First-principles data

clean Mo(110), surface Mo atom (bonded to 10 Mo, and to Hf of the adsorbate; level with the adsorbate-free surface's top heavy atom) beside the adsorbed product of the step HfCl4 → HfCl3* + Cl*, coverage 0.89 per nm² / r2SCAN ΔSCF on r2SCAN+rVV10 geometries (remark: its lab check passed, but had no case like this; the product may have lower forms) / BE(Mo 3d5/2) relative to the Fermi edge with single-line experimental calibration: 227.49 eV / XPS chemical shift of Mo 3d5/2 from the substrate component: -0.40 eV / initial-state contribution to the Mo 3d5/2 core-level shift relative to the substrate peak: -0.40 eV / Mo 3d5/2 XPS shift due to final-state effects, measured from the substrate's own peak: 0.00 eV